PBEsol gives the (11-20) Mg2Cd3S4Te surface (space group R3m, no. 160) (4.2 Å thick film) an electron affinity (EA) of 3.6 eV.
HSE06 predicts that the (110) surface of Rb2RhCo2S4 (space group Fmmm) (7.4 Å film) has an electron affinity (EA) of 3.8 eV.
PBEsol gives the (010) face of K2HgTe2 (potassium mercury telluride) (space group C2/m, no. 12) (10.6 Å thick film) an electron affinity (EA) of 3.0 eV.
MGGAC predicts that the (11-20) delafossite ScAgO2 surface (space group R-3m, no. 166) (8.0 Å thick film) has an electron affinity (EA) of 2.3 eV.
PBEsol predicts that the (010) face of NbVO5 (niobium vanadium oxide) (space group P2_1/m, no. 11) (9.2 Å thick film) has an electron affinity (EA) of 5.2 eV.
r2SCAN+D3(BJ)-ATM predicts that the (11-20) face of Zn2In2O5 (zinc indium oxide) (space group R3m, no. 160) (5.2 Å thick film) has an electron affinity (EA) of 4.4 eV.
r2SCAN+D4 gives the (010) surface of Ca5MgS6 (space group C2/m) (11.8 Å film) an electron affinity (EA) of 1.7 eV.
PBEsol predicts that the (001) trirutile-type MgBi2O6 surface (4.9 Å thick film) has an electron affinity (EA) of 6.1 eV.
TASK predicts that the (100) surface of TlSbF6 (space group C2/m) (7.6 Å film) has an electron affinity (EA) of 3.3 eV.
HSE06 gives phosphorus replacing sulfur (P_S) (next to 1 Mn and 2 Ni) in a sheet of MnNiS4 (manganese nickel sulfide) (on 1 of 24 sublattice sites) (remark: doubtful) an electron affinity (EA) of 5.5 eV.
OFR2 predicts that the (100) face of La4CoCl5 (lanthanum cobalt chloride) (space group C2/m, no. 12) (16.0 Å thick film) has an electron affinity (EA) of 2.2 eV.
r2SCAN+D3(BJ) gives a sheet of Al2B4N5P (space group R3) (2 layers) (remark: doubtful) an electron affinity (EA) of 4.2 eV.
rev-vdW-DF2 gives a 2D sheet of WMoTe4 (tungsten molybdenum telluride) (space group Cmm2, no. 35) (thickness of 2 layers) an electron affinity (EA) of 3.8 eV.
PBEsol predicts that the (010) ZnInGeAs3 surface (space group Cm, no. 8) (4.1 Å thick film) has an electron affinity (EA) of 3.9 eV.
LDA predicts that a (010) thin film of Al2Si2O7 (film thickness ~12 Å, plane indexed on the ordered lattice, In replacing the outermost Al atoms) has an electron affinity (EA) of 3.8 eV.
LDA predicts that the (0001) face of CsMo3S3 (cesium molybdenum sulfide) (space group P6_3/m, no. 176) (8.8 Å thick film) has an electron affinity (EA) of 4.0 eV.
sX-LDA gives the (110) face of K4AgCl5 (potassium silver chloride) (space group I4, no. 79) (13.5 Å thick film) an electron affinity (EA) of 1.6 eV.
HISS predicts that the (11-20) face of MgZn2O3 (magnesium zinc oxide) (space group P-3m1, no. 164) (7.5 Å thick film) has an electron affinity (EA) of 3.3 eV.
HSE12s gives the (010) face of RuAgO4 (ruthenium silver oxide) (space group P-1, no. 2) (4.8 Å thick film) (remark: doubtful) an electron affinity (EA) of 6.0 eV.
PBEsol predicts that the (001) face of Pb2O3 (lead oxide) (space group Pnma, no. 62) (8.8 Å thick film) has an electron affinity (EA) of 4.4 eV.
HSE06 gives the (100) face of SrTiNiAs2 (strontium titanium nickel arsenide) (space group I-4m2, no. 119) (3.9 Å thick film) an electron affinity (EA) of 3.0 eV.
HISS predicts that the (001) Mg2SiO4 surface (space group Fddd, no. 70) (5.4 Å thick film) has an electron affinity (EA) of 2.8 eV.
HISS+SOC gives a (110) thin film of Al2PAs (thickness ~8 Å, Sb replacing the outermost As atoms) an electron affinity (EA) of 4.2 eV.
vdW-DF-C09 predicts that the (010) face of BaYCuSe3 (barium yttrium copper selenide) (space group P2_1/m, no. 11) (8.2 Å thick film) has an electron affinity (EA) of 2.8 eV.
rev-vdW-DF2 predicts that a 2D sheet of Sn4PtS3Se7 (space group Cm, no. 8) (thickness of 2 layers) (remark: doubtful) has an electron affinity (EA) of 5.5 eV.
PBEsol predicts that the (11-20) Cs3Cl2Br surface (space group P-3m1, no. 164) (12.4 Å thick film) has an electron affinity (EA) of 1.3 eV.
HSE06+D3 predicts that a 2D sheet of HfPt2S3Se3 (space group Cm, no. 8) (thickness of 2 layers) (remark: doubtful) has an electron affinity (EA) of 4.8 eV.
HISS+SOC predicts that the (100) K2NaSbO4 surface (space group I-4, no. 82) (15.3 Å thick film) has an electron affinity (EA) of 2.8 eV.
r2SCAN+D3(BJ) gives a 2D sheet of CdSn2I6 (cadmium tin iodide) (space group C2/m, no. 12) (1 monolayer) an electron affinity (EA) of 3.7 eV.
r2SCAN gives the (11-20) CaZnPH surface (space group R-3m, no. 166) (8.0 Å thick film) an electron affinity (EA) of 2.6 eV.
LDA gives the (100) face of CsRbBi2S4 (cesium rubidium bismuth sulfide) (space group C2, no. 5) (15.7 Å thick film) an electron affinity (EA) of 2.8 eV.
r2SCAN gives the (100) face of Cs3TaO4 (cesium tantalum oxide) (space group I-42m, no. 121) (12.2 Å thick film) an electron affinity (EA) of 1.1 eV.